RPBE//rev-vdW-DF2 gives Mo(CO)6 adsorbed on Mo(110) (remark: the same calculation in rev-vdW-DF2 missed its lab check on binding energies) a harmonic free energy of adsorption at 10 Pa (200 °C) of -0.62 eV, a harmonic free energy of adsorption at 10 Pa (300 °C) of -0.30 eV and a harmonic free energy of adsorption at 10 Pa (400 °C) of 0.02 eV.